Simulation summary

The reaction As (second layer) + Si (top layer) → As (top layer) + Si (second layer) (direct exchange between the top two layers; the two bonded atoms swap places directly, with no adatom or vacancy to help) on adsorbate-free Si(001)-(2×1) strained biaxially by +3.0% in the surface plane (in-plane supercell area 2.51 nm²) was studied in RPBE//r2SCAN+rVV10 (remark: not checked against measurements; a bare dimer is flat rather than buckled in some state; a structure isn't fully relaxed; its electronic state is in doubt; on this stretched face a flat dimer may be lower), where its reaction energy equals -0.48 eV.
The reaction Mo(cht)(CO)3 → Mo(cht)(CO)2* + CO (Mo(cht)(CO)3 = tricarbonyl(cycloheptatriene)molybdenum) on H-passivated Si(100)-2×1 with each dimer atom bonded to one H (in-plane cell area 1.18 nm²) was studied in ωB97M-V//r2SCAN+rVV10 (remark: not checked against measurements), where its ΔEr for forming the adsorbed products from the non-interacting reactants equals 0.10 eV, its reaction energy from the separated reactants to the separated products equals 0.22 eV and its energy of desorption of the volatile product equals 0.12 eV.
Within optB88-vdW//rev-vdW-DF2, the reaction Ta(HN(CH3)2)(N(CH3)2)N* → Ta(N(CH3)2)N* + HN(CH3)2* on N-terminated ε-TaN(10-11) (remark: this method puts whole depositions too far uphill) is found to have a surface reaction energy ΔE, each adsorbate in its own cell of -0.05 eV.
Within rev-vdW-DF2//r2SCAN+rVV10, the reaction O-H* + O-HfBr3* → (O)2HfBr2* + HBr (later ligand exchange; following O-H* + HfBr4 → O-HfBr3* + HBr; the grafted Hf is bonded to two O and one OH of the surface) on m-HfO2(-111) surface with mixed hydroxylation, 2.3 bridging and 2.3 terminal OH per nm² (in-plane supercell area 1.31 nm²) (remark: not checked against measurements; other bonds change too) is found to have a ΔE_rxn (separated products) of 2.21 eV, a surface reaction energy excluding product desorption of 1.69 eV and an energy required to desorb the gaseous product of 0.52 eV.
The reaction aniline → NHPh* + H* (by N-H scission) on OH-terminated a-WO3 (4.1 OH/nm²) as a model for tungsten native oxide (in-plane cell area 1.46 nm²) was studied in rev-vdW-DF2//r2SCAN+rVV10 (remark: not checked against measurements; one patch of a glass that a learned potential made), where its ΔEr for forming the adsorbed products from the non-interacting reactants equals -0.37 eV.
Within r2SCAN+rVV10, the reaction O-H* + Hf(MeCp)2Me2 → O-Hf(MeCp)2Me* + CH4 (Hf(MeCp)2Me2 = dimethylbis(methylcyclopentadienyl)hafnium) at a full inhibitor layer of acetic acid (bound by AcOH + OH* → C2H3O2* + H2O; 3.4 per nm²), less one molecule per cell, on amorphous SiO2 with 4.1 OH per 100 Å² of surface (in-plane cell area 1.45 nm²) (remark: not checked against measurements; one patch of a glass that a learned potential made; the slab has a lower form) is found to have a ΔEr for forming the adsorbed products from the non-interacting reactants of -2.34 eV.
Within rev-vdW-DF2, the reaction HiPr-amd* → iPr-amd* + H* on Al/Ni-terminated NiAl(110) (HiPr-amd: N,N'-diisopropylacetamidine, iPr-amd: N,N'-diisopropylacetamidinate) (remark: not checked against measurements) is found to have a surface reaction energy ΔE, each adsorbate in its own cell of -0.20 eV.
Within RPBE//rev-vdW-DF2, the reaction Al(C2H5)2I* → Al(C2H5)2* + I* on Al/Sc-terminated Al3Sc(111) (remark: this method puts whole depositions too far uphill; an adsorbate has partly split) is found to have a surface reaction energy ΔE, each adsorbate in its own cell of -0.17 eV.
Within rev-vdW-DF2, the bond scission of adsorbed SiCl2OCH3 that gives CH3O* and SiCl2* on the Si-terminated (10-12) surface of TaSi2 (remark: not checked against measurements) is found to have a surface reaction energy ΔE, each adsorbate in its own cell of 0.29 eV.
Within rev-vdW-DF2 on r2SCAN+rVV10 geometries, the reaction Si-O + HF → Si-F + H-O of one molecule with one Si-O bond in non-crystalline Si2N2O (lowest obtained in a survey of bonds of the same type) (remark: the same calculation in r2SCAN+rVV10 missed its lab check on reaction energies; a learned potential made the glass) is found to have an E(product) − E(empty glass) − E(free molecule) of -1.10 eV.
the bond scission of adsorbed Al(CH3)2ClF that gives Al(CH3)ClF* and CH3* on the Al-terminated (110) surface of Al3Ta was studied in r2SCAN+rVV10//rev-vdW-DF2 (remark: this method puts whole depositions too far uphill), where its surface reaction energy ΔE, each adsorbate in its own cell equals -0.25 eV.
the surface reaction MoOI3_ads → MoOI2_ads + I_ads on single-crystal Mo(110) was studied in r2SCAN+rVV10//rev-vdW-DF2 (remark: this method puts whole depositions too far uphill), where its surface reaction energy ΔE, each adsorbate in its own cell equals -0.24 eV.
the bond-breaking step that turns adsorbed RhHCl2 into adsorbed RhCl2 plus hydrogen adatom on Al/Rh-terminated RhAl(110) was studied in r2SCAN+rVV10//rev-vdW-DF2 (remark: this method puts whole depositions too far uphill), where its surface reaction energy ΔE, each adsorbate in its own cell equals -0.33 eV.
the reaction AlH(iPr-amd)* → AlH* + iPr-amd* on Co(0001) (iPr-amd: N,N'-diisopropylacetamidinate) was studied in r2SCAN+rVV10//rev-vdW-DF2 (remark: this method puts whole depositions too far uphill), where its surface reaction energy ΔE, each adsorbate in its own cell equals -0.31 eV.
the reaction CH2CNCH* → CH2CNC* + H* on Ir(111) was studied in optB88-vdW//rev-vdW-DF2 (remark: not checked against measurements), where its surface reaction energy ΔE, each adsorbate in its own cell equals 0.27 eV.
Within r2SCAN+rVV10//rev-vdW-DF2, the reaction Ir(CH3NC(CH2)NCH3)* → Ir* + CH3NC(CH2)NCH3* on Si-terminated IrSi(011) (axes b < a < c) (remark: this method puts whole depositions too far uphill) is found to have a surface reaction energy ΔE, each adsorbate in its own cell of 0.78 eV.
SiF2I(ads) → SiFI(ads) + F(ads) on hexagonal MoSi2(10-11) (Si termination) was studied in optB88-vdW//rev-vdW-DF2 (remark: not checked against measurements; the surface itself rearranges), where its surface reaction energy ΔE, each adsorbate in its own cell equals -0.05 eV.
Within r2SCAN+rVV10//rev-vdW-DF2, amidine formation on Ru(0001) via Me-amd(ad) + NH3(ad) → HMe-amd(ad) + NH2(ad) (HMe-amd: N,N'-dimethylacetamidine, Me-amd: N,N'-dimethylacetamidinate) (remark: not checked against measurements) is found to have a surface reaction energy ΔE, each adsorbate in its own cell of 0.17 eV.
Within rev-vdW-DF2, the elementary step SiHCl3* → SiCl3* + H* on the Si termination of C54-TiSi2(111) at 8.8 nm⁻² Si precoverage (slab cell with a surface area of 1.36 nm²) (remark: not checked against measurements) is found to have a surface reaction energy ΔE, each adsorbate in its own cell of -0.59 eV.
Within optB88-vdW//rev-vdW-DF2, the reaction Rh(acac)(cod)* + O* → Rh(cyclo[CH2CH2CHCHCH2CHCHCH])(acac)* + OH* on Rh(211) (acac: acetylacetonate, cod: 1,5-cyclooctadiene) (remark: this method puts whole depositions too far uphill) is found to have a surface reaction energy ΔE, each adsorbate in its own cell of -1.37 eV.
Within optB88-vdW//r2SCAN+rVV10, the reaction MoO2Br2 → MoO2Br* + Br* on amorphous TiO2 with 4.1 OH per 100 Å² of surface (in-plane cell area 1.46 nm²) (remark: not checked against measurements; one patch of a glass that a learned potential made) is found to have a ΔEr for forming the adsorbed products from the non-interacting reactants of -1.03 eV.
C-N bond scission in adsorbed CN to give C* + N* on Co/Si-terminated CoSi(100) was studied in optB88-vdW//rev-vdW-DF2 (remark: not checked against measurements; the surface itself rearranges), where its surface reaction energy ΔE, each adsorbate in its own cell equals 1.01 eV.
Within ωB97M-V//r2SCAN+rVV10, the etch step (*N)2(*NH)SiF + CH2F2(g) → (*N)2SiF2 + *NH(CH2F) (CH2F2 breaking the Si-N back bond (to *NH)) on β-Si3N4(0001) terminated with 6.0 NH2/nm² and 6.0 NH/nm² (1.50 nm² slab cell) (remark: not checked against measurements; other bonds change too) is found to have a reaction energy ΔEr from the isolated reactants to the product of 1.84 eV and a minimum ΔE_rxn over the sites sampled (separated reactants → product) of 1.93 eV.
Within optB88-vdW//rev-vdW-DF2, CHCHCH* → CHCHC* + H* on the Si-terminated tetragonal WSi2(112) surface (remark: not checked against measurements) is found to have a surface reaction energy ΔE, each adsorbate in its own cell of -0.57 eV.
The reaction N-H* + HfCp(OMe)3 → N-Hf(OMe)3* + CpH (HfCp(OMe)3 = (cyclopentadienyl)trimethoxohafnium) on AlN(0001) with 3/4 ML NH2 and 1/4 ML NH3 on the top-layer Al atoms (in-plane cell area 1.00 nm²) was studied in rev-vdW-DF2//r2SCAN+rVV10 (remark: not checked against measurements; the polar slab has an unscreened field), where its ΔEr for forming the adsorbed products from the non-interacting reactants equals -0.71 eV, its reaction energy from the separated reactants to the separated products equals -0.40 eV, its overall energy change from isolated reactants to isolated products (with annealing of the surface) equals -0.53 eV and its energy of desorption of the volatile product equals 0.30 eV.
The reaction Si-O + HF → Si-F + H-O of one molecule with one Si-O bond in Si22C22O33H66 model of organosilicate glass (SiCOH) with a methyl-to-silicon ratio of 1 (for one 1.63 Å Si–O bond selected for low transition-state energy, attacked Si coordinated by 3 O and 1 C, leaving O by 2 Si, Si–O–Si angle 132°) was studied in rev-vdW-DF2 on r2SCAN+rVV10 geometries (remark: the same calculation in r2SCAN+rVV10 missed its lab check on reaction energies; the glass is a bond-switching model), where its E(product) − E(empty glass) − E(free molecule) equals -0.19 eV.
Within rev-vdW-DF2, the bond-breaking step that turns adsorbed CH3NCH2 into adsorbed CH2NCH2 plus hydrogen adatom on Hf/N-terminated HfN(100) (remark: not checked against measurements; the program warned about an electronic state) is found to have a surface reaction energy ΔE, each adsorbate in its own cell of 0.33 eV.
The reaction RuCp2 → Ru(C5H5)* + C5H5* (RuCp2 = bis(cyclopentadienyl)ruthenium) on amorphous Ta2O5 with 4.7 OH per 100 Å² of surface (in-plane cell area 1.27 nm²) was studied in rev-vdW-DF2//r2SCAN+rVV10 (remark: not checked against measurements; one patch of a glass that a learned potential made; the slab has a lower form), where its ΔEr for forming the adsorbed products from the non-interacting reactants equals 1.17 eV.
Within optB88-vdW//r2SCAN+rVV10, the reaction SiMe2(C2H4CF3)(NMe2) → SiC6H13NF3* + CH3* (SiMe2(C2H4CF3)(NMe2) = (dimethylamino)dimethyl(3,3,3-trifluoropropyl)silane) on bare W(110) (1.13 nm² cell) (remark: not checked against measurements) is found to have an E(adsorbed products) − E(separated reactants), with the surface annealed of -2.54 eV.
the reaction SiOCH(CH2N(CH3)2)(CH3)* → dmap* + Si* on Ni-terminated δ-Ni2Si(100) (axes b < a < c) (dmap: 1-dimethylamino-2-propoxide) was studied in RPBE//rev-vdW-DF2 (remark: not checked against measurements; the surface itself rearranges), where its surface reaction energy ΔE, each adsorbate in its own cell equals 0.35 eV.
The etch step *CuCl + *Cl → CuCl2(g) (the Cu is an adatom, and takes Cl from the terrace) on Cu(111) with 4.6 Cl per nm² on its terrace (0.88 nm² cell) was studied in RPBE//r2SCAN+rVV10 (remark: not checked against measurements), where its reaction energy excluding product desorption equals -0.48 eV.
Within r2SCAN on r2SCAN+rVV10 geometries, the reaction B-N + NH3 → B-NH2 + H-N of one molecule with one B-N bond in amorphous sp²-bonded BN (at one 1.51 Å bond picked for a low transition state and for a low product, with the attacked B bonded to 3 N, and the leaving N to 3 B at angles of 105° and 135° to the bond) (remark: the same calculation in r2SCAN+rVV10 missed its lab check on reaction energies; the glass is a bond-switching model) is found to have an E(product) − E(empty glass) − E(free molecule) of -2.52 eV.